{"formula": "alpha-alumina", "sg": "#167", "case": "C_i defect, charge +1, spin 1/2, about C1 symmetry, nucleus: Al with 6 O at 1.84 to 2.03 Å, 2.5 Å from the atom with the most spin", "xc": "DD-PBE0 on HSE06 geometries", "remark": "this charge is never the stable one; the isotropic part lacks core polarization", "isotropic ²⁷Al hyperfine coupling a [MHz]": 16.8, "axial ²⁷Al hyperfine coupling b (A∥ = a + 2b) [MHz]": 1.41}
{"formula": "AlN (aluminum nitride)", "case": "V_N defect, charge +2, spin 1/2, about C3v symmetry, nucleus: Al with 4 N at 1.86 to 1.93 Å, 5.1 Å from the atom with the most spin, mean of 3 alike", "xc": "DD-PBE0 on HSE06 geometries", "remark": "the isotropic part lacks core polarization", "isotropic ²⁷Al hyperfine coupling a [MHz]": 2.90, "axial ²⁷Al hyperfine coupling b (A∥ = a + 2b) [MHz]": 0.43}